Computed values

When the point defect Hf_Eu in monoclinic KEuPdO₃ (C2/m, no. 12) (substitution level 1/6) is calculated with DFT (PBEsol), the lattice parameter a is 12.93 Å, the length of lattice vector b is 3.888 Å, the c-axis lattice parameter is 7.315 Å, the ⟨d⟩ from the doped site to its 7 NNs is 2.215 Å and the change in cell volume per atom is -0.952 %.